When the (11-1) surface of TiGeO4 [P2/c] is calculated with DFT-r2SCAN, the VBM depth below vacuum is 7.7 eV.
When the (110) triclinic CuMg4O5 surface [P-1, No. 2] is calculated with r2SCAN+U, the VBM depth below vacuum is 5.2 eV.
When the (0001) rhombohedral AsCsNi2O7Si surface [R-3, No. 148] is calculated with r2SCAN+U+rVV10, the VBM depth below vacuum is 3.3 eV.
We ran DFT-r2SCAN on the (110) surface of LiAlC [F-43m] and found that its VBM depth below vacuum is 3.7 eV.
We ran r2SCAN+U+rVV10 on the (001) triclinic Fe9O10 surface [P-1, No. 2] and found that its VBM depth below vacuum is 4.6 eV.
When the (100) surface of In8AlAs9 [I-4m2] is calculated with r2SCAN+rVV10, the VBM depth below vacuum is 5.2 eV.
We ran DFT-r2SCAN on the (01-12) rhombohedral H6IrPr surface [R-3m, No. 166] (remark: 4f levels left out) and found that its VBM depth below vacuum is 6.3 eV.
We ran DFT-r2SCAN on the (001) surface of TiSi2O6 [C2] and found that its VBM depth below vacuum is 8.5 eV.
We ran r2SCAN+U+rVV10 on the (001) monoclinic O5Ti2Tl2 surface [C2/m, No. 12] and found that its VBM depth below vacuum is 5.4 eV.
When the (010) surface of Be2GeSiN4 [Pmn21] is calculated with DFT-r2SCAN, the VBM depth below vacuum is 6.5 eV.
We ran DFT-r2SCAN on the (001) surface of Zn2Ti3Ta2O13 [P-1] and found that its VBM depth below vacuum is 6.6 eV.
When the (01-12) surface of delafossite CuAlO2 [R-3m] is calculated with r2SCAN+rVV10, the VBM depth below vacuum is 4.8 eV.
When the (100) orthorhombic O9Ta2Te2 surface [Pbcn, No. 60] is calculated with DFT-r2SCAN, the VBM depth below vacuum is 6.0 eV.
When the (0001) hexagonal Hf2N3Na surface [P63/mmc, No. 194] is calculated with DFT-r2SCAN, the VBM depth below vacuum is 1.3 eV.
We ran DFT-r2SCAN on the (010) surface of KSbO2 [C2/c] and found that its VBM depth below vacuum is 4.0 eV.
We ran r2SCAN+rVV10 on the (001) tetragonal Bi2Mg5Te2 surface [P42/nmc, No. 137] and found that its VBM depth below vacuum is 6.0 eV.
When the (01-1) surface plane of pyroxmangite (manganese metasilicate) [P-1, No. 2] is calculated with r2SCAN+U, the VBM depth below vacuum is 5.8 eV.
When the (0001) surface of CaZnHf2O6 [R-3] is calculated with DFT-r2SCAN, the VBM depth below vacuum is 6.8 eV.
When the (100) orthorhombic O5PbSi2 surface [Pnma, No. 62] is calculated with DFT-r2SCAN, the VBM depth below vacuum is 6.0 eV.
We ran DFT-r2SCAN on the (10-11) trigonal GaHfO3 surface [P-31m, No. 162] and found that its VBM depth below vacuum is 6.4 eV.
We ran r2SCAN+D4 on the (110) cubic boron nitride surface [F-43m, No. 216] and found that its VBM depth below vacuum is 6.9 eV.
When the (100) cubic MnO4Sc2 surface [Fd-3m, No. 227] is calculated with r2SCAN+U, the VBM depth below vacuum is 4.6 eV.
When the (411) orthorhombic O2P6Sr11 surface [Ibam, No. 72] is calculated with DFT-r2SCAN, the VBM depth below vacuum is 2.4 eV.
We ran r2SCAN+rVV10 on the (0001) surface of AcThO2N [P-3m1] and found that its VBM depth below vacuum is 4.0 eV.